First-principles data

With GGA-PBEsol, we obtain for ScIn3N4 (Pm-3m, No. 221) (remark: doubtful: it includes the strain energy of another functional's geometry) an energy of mixing ΔE_mix (reference states: ScN and InN, both in space group Fm-3m) of 57.93 meV atom⁻¹.